Simulation summary

| formula | space group | theory | remark | result |
|---|---|---|---|---|
| RuO2 (ruthenium dioxide) | P4_2/mnm | rev-vdW-DF2 | open d shells are described poorly without a U | nearest-neighbour O-O distance 2.469 Å; d_min(O-Ru) 1.944 Å; nearest-neighbour Ru-Ru distance 3.117 Å |
| Magnéli phase V5O9 | - | rev-vdW-DF2 | open d shells are described poorly without a U | nearest-neighbour O-O distance 2.544 Å; d_min(O-V) 1.796 Å; nearest-neighbour V-V distance 2.768 Å |